First-principles data

Calculations on Ca$_{4}$As$_{2}$O(001) covered by platinum diselenide (0001) with r2SCAN+rVV10 yield a minimum atom–atom distance between film and substrate of 3.00 Å and an interface dipole Δ of 1.45 eV.
Calculations on LaRh$_{2}$(111) covered by YRh$_{2}$(111) with r2SCAN+rVV10 yield a W$_{sep}$ of 4.16 J/m2, a minimum atom–atom distance between film and substrate of 2.66 Å and a contact potential difference of -0.656 eV.
With r2SCAN+rVV10 with HSE06 band edges, we obtain for beryllium sulfide (111)A deposited on Al$_{5}$C$_{3}$N(0001), lattice match 2 a valence band discontinuity ΔE$_{v}$ (positive if higher in BeS) of -0.290 eV and a conduction band discontinuity ΔE$_{c}$ (positive if higher in BeS) of 1.49 eV.
With r2SCAN+rVV10, we obtain for copper gallium sulfide (101) covered by Ta$_{2}$GaC(0001) a minimum atom–atom distance between film and substrate of 2.45 Å and an interface dipole Δ of -0.352 eV.
With r2SCAN+rVV10, we obtain for Pt$_{3}$Si(11$\bar{1}$) covered by lithium(111) a W$_{sep}$ of 2.87 J/m2, a minimum atom–atom distance between film and substrate of 2.40 Å and a contact potential difference of -2.48 eV.
With r2SCAN, we obtain for Sc$_{5}$HfC$_{4}$ (No. 12) a highest magnetic moment on any atom of 0.09 μ_B, a spontaneous magnetization of 0.08 T and a magnitude of the spin polarisation P at the Fermi energy of 33 %.
Calculations on gold(111) covered by Ti$_{2}$AlN(0001), lattice match 2 with r2SCAN+rVV10 yield a W$_{sep}$ of 4.61 J/m2, a minimum atom–atom distance between film and substrate of 2.73 Å and a contact potential difference of -0.345 eV.
With r2SCAN+rVV10, we obtain for C2/m Sr2Ru3O10(100) on Fm-3m Al(111) a W$_{sep}$ of 3.14 J/m2, a minimum atom–atom distance between film and substrate of 1.73 Å and a contact potential difference of 0.00276 eV.
With r2SCAN+rVV10, we obtain for cubic tantalum nitride (100) covered by YPd$_{3}$(100), lattice match 2 a W$_{sep}$ of 2.79 J/m2, a minimum atom–atom distance between film and substrate of 2.42 Å and a contact potential difference of 1.79 eV.
With r2SCAN+rVV10, we obtain for barium trisulfide (101) covered by calcium orthogermanate (100), lattice match 2 a W$_{sep}$ of 0.768 J/m2, a minimum atom–atom distance between film and substrate of 2.64 Å and an interface dipole Δ of -1.23 eV.
With r2SCAN+rVV10, we obtain for indium monoselenide (0001) (P$\bar{6}$m2) covered by sodium oxide (111) a W$_{sep}$ of 0.332 J/m2, a minimum atom–atom distance between film and substrate of 3.30 Å and an interface dipole Δ of -1.14 eV.
Calculations on P63/mmc InSe(0001) on Fm-3m Rb2PtCl6(111) with r2SCAN+rVV10 with HSE06 band edges yield a valence band discontinuity ΔE$_{v}$ (positive if higher in InSe) of 1.91 eV and a conduction band discontinuity ΔE$_{c}$ (positive if higher in InSe) of 0.0122 eV.
Calculations on the Hg$_{0.375}$Cd$_{0.125}$Mg$_{0.5}$Te/Cd$_{x}$Mg$_{1-x}$Te (x = 0.875) interface grown on CdTe(001) with HSE06+SOC yield a conduction band discontinuity ΔE$_{c}$ (positive if higher in Cd$_{0.875}$Mg$_{0.125}$Te) of 0.158 eV, a valence band discontinuity ΔE$_{v}$ (positive if higher in Hg$_{0.375}$Cd$_{0.125}$Mg$_{0.5}$Te) of -0.0226 eV, a calculated band gap of Hg$_{0.375}$Cd$_{0.125}$Mg$_{0.5}$Te of 1.31 eV and a calculated band gap of Cd$_{0.875}$Mg$_{0.125}$Te of 1.45 eV.
Calculations on R-3c AlF3(01-12) on Fd-3m Lu2Ti2O7(100) with r2SCAN+rVV10 yield a W$_{sep}$ of 1.49 J/m2, a minimum atom–atom distance between film and substrate of 1.76 Å and an interface dipole Δ of 1.57 eV.
Calculations on gallium arsenide (110) deposited on silicon(110), lattice match 3 with r2SCAN+rVV10 with HSE06 band edges yield a valence band discontinuity ΔE$_{v}$ (positive if higher in GaAs) of 0.0868 eV and a conduction band discontinuity ΔE$_{c}$ (positive if higher in GaAs) of 0.277 eV. Measurements on the interface of Si with GaAs find a valence band offset of 0.05 eV (in size, (110) face, amorphous Si on GaAs(110), photoemission) and a conduction band offset of 0.19 eV (in size, (110) face, amorphous Si on GaAs(110), photoemission).
Calculations on selenium(10$\bar{1}$0) deposited on calcium peroxide (001) with r2SCAN+rVV10 with HSE06 band edges yield a valence band discontinuity ΔE$_{v}$ (positive if higher in Se) of 1.24 eV and a conduction band discontinuity ΔE$_{c}$ (positive if higher in Se) of -2.29 eV.
Calculations on cesium chloride (110) deposited on silicon(100), lattice match 4 with r2SCAN+rVV10 with HSE06 band edges yield a valence band discontinuity ΔE$_{v}$ (positive if higher in CsCl) of -3.76 eV and a conduction band discontinuity ΔE$_{c}$ (positive if higher in CsCl) of 1.71 eV.
With r2SCAN, we obtain for ZrGe2 (Cmcm) a compression modulus of 117 GPa.
With r2SCAN+rVV10, we obtain for magnesium aluminate (110) covered by potassium hexafluorosilicate (110) a W$_{sep}$ of 0.701 J/m2, a minimum atom–atom distance between film and substrate of 1.90 Å and an interface dipole Δ of -1.26 eV.
With HSE06+SOC, we obtain for the Zn$_{0.3125}$Cd$_{0.125}$Mg$_{0.5625}$S$_{0.4375}$Se$_{0.5625}$/Cd$_{0.375}$Mg$_{0.625}$S$_{0.75}$Se$_{0.125}$Te$_{0.125}$ interface grown on InP(001) a conduction band discontinuity ΔE$_{c}$ (positive if higher in Cd$_{0.375}$Mg$_{0.625}$S$_{0.75}$Se$_{0.125}$Te$_{0.125}$) of -0.187 eV, a valence band discontinuity ΔE$_{v}$ (positive if higher in Zn$_{0.3125}$Cd$_{0.125}$Mg$_{0.5625}$S$_{0.4375}$Se$_{0.5625}$) of -0.253 eV, a calculated band gap of Zn$_{0.3125}$Cd$_{0.125}$Mg$_{0.5625}$S$_{0.4375}$Se$_{0.5625}$ of 2.92 eV and a calculated band gap of Cd$_{0.375}$Mg$_{0.625}$S$_{0.75}$Se$_{0.125}$Te$_{0.125}$ of 2.48 eV.
Calculations on R-3 La4Ti3O12(10-14) on I-4 Cu2ZnSnS4(100) with r2SCAN+rVV10 with HSE06 band edges yield a valence band discontinuity ΔE$_{v}$ (positive if higher in La$_{4}$Ti$_{3}$O$_{12}$) of -1.71 eV and a conduction band discontinuity ΔE$_{c}$ (positive if higher in La$_{4}$Ti$_{3}$O$_{12}$) of 1.45 eV.
With r2SCAN+rVV10, we obtain for titanium digermanide (111) covered by tantalum disilicide (10$\bar{1}$0) a W$_{sep}$ of 2.79 J/m2, a minimum atom–atom distance between film and substrate of 2.50 Å and a contact potential difference of -0.518 eV.
With r2SCAN+rVV10, we obtain for Bi$_{2}$Te$_{2}$S(0001) covered by titanium nitride (100) a minimum atom–atom distance between film and substrate of 3.11 Å and an interface dipole Δ of -1.17 eV.
With r2SCAN+rVV10 with HSE06 band edges, we obtain for tellurium(10$\bar{1}$0) deposited on lead chloride (101) a valence band discontinuity ΔE$_{v}$ (positive if higher in Te) of 2.71 eV and a conduction band discontinuity ΔE$_{c}$ (positive if higher in Te) of -1.13 eV.